When cubic Laves phase yttrium dialuminide is calculated with MACE-MPA-0 (machine-learned potential) (remark: without LO-TO splitting), the ω_max(Γ) is 317 cm^-1.
When ClHMg (No. 194) (+1.5% biaxial strain in the (11-20) plane) is calculated with PET-OMat-S (machine-learned potential), the cell volume per atom is 20.4 Å^3/atom.